Simulation summary

compound  case  method  remark  r(O-Si) [Å]  length of the O-Si bond to the adsorbed species [Å]
amorphous SiO2 with 4.1 OH per nm²  surface O atom (bonded to Si, and to Si of the adsorbate; 0.3 Å below the adsorbate-free surface's top heavy atom; one of 2 alike) beside the adsorbed product of the step O-H* + O-SiH(NMe2)2* → (O)2SiH(NMe2)* + HNMe2 (earlier: SiH(NMe2)3 binds at O-H and loses NMe2 as HNMe2), coverage 0.69 per nm²  r2SCAN+rVV10  one small patch, and a learned potential made the glass; the surface is metastable, as it has a lower form; the product may have lower forms  1.61  1.63